clean anatase TiO₂(101), C atom (bonded to 3 H and C; one of 2 alike) of intact adsorbed acetylacetone (enol), coverage 0.86 × 10¹⁴ cm⁻²
functional: HSE06 ΔSCF on r2SCAN+rVV10 geometries
BE(C 1s) relative to E_vac of the surface prior to adsorption (single-line experimental calibration): 290.91 eV